Computed values

Within r2SCAN+rVV10//rev-vdW-DF2, the reaction Rh(MeCp)(chd)* → Rh(cyclo[C(CH2)CHCHCHCH])(chd)* + H* on Rh(111) precovered with 1.3 (MeCp) per nm² (1.57 nm² cell, chd: 1,3-cyclohexadiene) (remark: the same calculation in rev-vdW-DF2 missed its lab check on clean surfaces' barriers; any barrier to entering the layer is left out; the slab's lower magnetic state isn't used) is found to have a transition-state energy referenced to the vapor-phase reactant of -0.97 eV.